PBE+D3(BJ) run on Na3As-type Na₃Sb finished: reciprocal of the direction-averaged inverse hole effective mass = 0.232 m0
GW (G0W0@PBEsol) run on K1 Li1 Te1 [P4/nmm] finished: computed electronic band gap = 3.82 eV